Calculated properties

With r2SCAN, we obtain for the (0001) surface of Co2Se3 [R-3c] (5.2 Å film) a density of states within about 0.4 eV of the Fermi level of 0.553 states/eV per atom, a spin polarisation near the Fermi level of -8.09 % and a largest spin moment on one atom of 2.192 μB.

Calculations on Ru<sub>4</sub>Cu<sub>3</sub>O<sub>12</sub> [Im-3] with r2SCAN yield a density of states within about 0.4 eV of the Fermi level of 0.659 states/eV per atom.

With AM05, we obtain for Ba<sub>2</sub>Ir<sub>3</sub>O<sub>9</sub> [I23] a density of states within about 0.4 eV of the Fermi level of 0.549 states/eV per atom.

Calculations on the neutral Sn<sub>Au</sub> defect (4-fold site) in BaAu<sub>2</sub>AlSn [P4/nmm] (30-atom simulation cell) with optB88-vdW yield a density of states within about 0.4 eV of the Fermi level of 0.446 states/eV per atom.

Calculations on NbV<sub>3</sub>Mo<sub>2</sub>Si<sub>2</sub> [Pmm2] with optB88-vdW yield a density of states within about 0.4 eV of the Fermi level of 0.811 states/eV per atom.

With LDA, we obtain for Sn<sub>3</sub>Te<sub>4</sub> [R-3m] a density of states within about 0.4 eV of the Fermi level of 0.548 states/eV per atom.

With optB88-vdW, we obtain for NbWS<sub>2</sub>Se<sub>2</sub> [Cm] a density of states within about 0.4 eV of the Fermi level of 0.448 states/eV per atom.

Calculations on Ru4BeSn7 [Cm] (middle pair) with HSE12s yield a density of states within about 0.4 eV of the Fermi level of 0.425 states/eV per atom.

With HISS, we obtain for a neutral Ga vacancy in NbV2Ga2 [C2/m] (30-atom cell) a density of states within about 0.4 eV of the Fermi level of 0.430 states/eV per atom.

Calculations on Sc3RhNi2Si2Ge [Pm] with PBEsol yield a density of states within about 0.4 eV of the Fermi level of 0.519 states/eV per atom and an energy of mixing from Sc3RhNi2Ge3 and Sc3RhNi2Si3 in the Amm2 structure of -11.16 meV/atom.

With LDA+U, we obtain for the neutral Vac<sub>V</sub> defect in Ta<sub>2</sub>V<sub>3</sub>W [R-3m] (24-atom simulation cell) a density of states within about 0.4 eV of the Fermi level of 0.853 states/eV per atom.

Calculations on the neutral V<sub>Nb</sub> defect in CaTiNbIr<sub>2</sub> [I-4m2] (25-atom simulation cell) with r2SCAN yield a density of states within about 0.4 eV of the Fermi level of 0.675 states/eV per atom.

With r2SCAN, we obtain for Au2Ag [Pnma] a density of states within about 0.4 eV of the Fermi level of 0.259 states/eV per atom.

Calculations on TiSn<sub>2</sub>S<sub>2</sub>Te<sub>3</sub>Se [Cm] with r2SCAN+D3(BJ) yield a density of states within about 0.4 eV of the Fermi level of 0.306 states/eV per atom and an energy of mixing from TiSn2S2Se4 and TiSn2S2Te4 in the C2/m structure of -3.081 meV/atom.

Calculations on the Sb<sub>W</sub> defect (next to 1 C and 5 N) in NbW<sub>3</sub>CN<sub>3</sub> [Cm] (1 of 9 replaced) with HSE06 yield a density of states within about 0.4 eV of the Fermi level of 0.246 states/eV per atom.

With HISS, we obtain for the Sb<sub>In</sub> defect in AuIn<sub>2</sub> [Fm-3m] (1 of 16 replaced) a density of states within about 0.4 eV of the Fermi level of 0.279 states/eV per atom.